Simulation summary

GaLaMg2N in Cmcm
functional: DFT-r2SCAN
shortest Mg–N bond length: 2.06 Å
shortest Mg–Ga bond length: 2.69 Å
shortest La–N bond length: 2.73 Å